Computed values

DFT-PBEsol predicts that AgCuAl2 in P4mm has a cell volume per atom of 15 Å³ per atom.